Computed values

With HSEsol, we obtain for α-Sr2VO4 (I4/mmm) a maximum magnetic moment on an individual atom of 0.75 μ_B, a spontaneous magnetization of 0.00 T and an energy of the lowest non-ferromagnetic order relative to the ferromagnetic state of -62 meV per magnetic atom.

With r2SCAN meta-GGA, we obtain for TbTiP (P4/nmm) (remark: 4f moments left out) a maximum magnetic moment on an individual atom of 0.16 μ_B, a spontaneous magnetization of 0.10 T, a magnitude of the spin polarisation P at the Fermi energy of 3 % and an energy of the lowest non-ferromagnetic order relative to the ferromagnetic state of 4 meV per magnetic atom.